DFT results

The (010) surface of Ni5Ge [Cmmm] (20.7 Å film) was studied in PET-OMat-S (machine-learned potential), where its γ_surf equals 2.4 J m⁻².
Within r2SCAN meta-GGA, Bi substituting for Te (site 2 of 4) in Cd4ZnSTe4 [No. 8] (1-in-12 replacement) is found to have a lattice parameter a of 7.748 angstrom, a unit-cell edge length b of 4.473 angstrom, a unit-cell edge length c of 18.63 angstrom, an average nearest-neighbor distance at the 4-coordinate dopant site of 2.750 angstrom and an atomic volume change ΔΩ/Ω_0 of 0.513 %.
Within HSE06 hybrid DFT, Sn substituting for Ga (6-fold site) in Ga2GeO5 [No. 58] (1-in-8 replacement) is found to have a calculated width of the largest electronic gap close to E_F of 3.781 eV and a calculated energy separation between the highest filled and lowest empty states of 0.000 eV.
Within HSE06+D3(BJ), neutral O in an interstitial position in Hf3Zr2S6Se4 [No. 156] (supercell size: 45 atoms, reference: pure elements) (remark: doubtful: it includes the strain energy of another functional's geometry) is found to have a formation energy E_f of -1.7 eV.
Within PET-OMat-S (machine-learned potential), SnGe4Si [No. 119] (remark: without LO-TO splitting) is found to have a highest optical phonon frequency at Γ of 360 1/cm.
Ca2RuSi2 [No. 12] was studied in PET-MAD-S 1.6 (machine-learned potential), where its formation energy per atom equals -0.6 eV atom⁻¹.
In4GaAs3Sb2(010) [No. 8] (4.4 Å thick film) was studied in N12-SX, where its calculated minimum direct energy gap equals 2.177 eV.
Within optB86b-vdW, Si substituting for B (next to 4 N) in B5N3P2 [No. 44] (1-in-35 replacement) (remark: doubtful: it includes the strain energy of another functional's geometry) is found to have a ΔE_sub of 1.6 eV.